{"formula": "Fe3Ga", "sg": "Immm", "case": "ε = +2% along [010], all other strain components zero", "xc": "DFT (r2SCAN)", "computed bandgap [eV]": 0.00}
{"formula": "As2BrClSr4", "sg": "P2/m", "case": "under biaxial strain of +2% in the (100) plane", "xc": "EV93", "computed bandgap [eV]": 1.88}
{"formula": "MgZrNi2", "sg": "Immm", "xc": "HISS", "computed bandgap [eV]": 0.00}
{"formula": "CoGaIrSc", "sg": "F-43m", "xc": "WC", "computed bandgap [eV]": 0.00}